DFT results

Q: What does hybrid DFT (HSE06) give for CsMg4PAs2 in No. 123 (remark: doubtful)?
A: The average electron effective mass is 0.35 m0.